Simulation summary

PBE predicts that the barium platinum gold arsenide Ba2PtAuAs2 (P-6m2) (ε_biax = -1.5% in the (11-20) plane) has a DOS near EF (about ±0.2 eV) of 0.373 states/eV per atom and a mean in-plane stress σ∥ (positive = tensile) of -1.519 GPa.
rev-vdW-DF2 predicts that MoAsBr (P-6m2) (on the lattice of MoPBr) has a DOS near EF (about ±0.2 eV) of 0.955 states/eV per atom.
rSCAN gives NbReS2Te2 (P-6m2) a DOS near EF (about ±0.2 eV) of 0.978 states/eV per atom.
PBEsol predicts that HfZr3C3N (R3m) has a DOS near EF (about ±0.2 eV) of 0.159 states/eV per atom.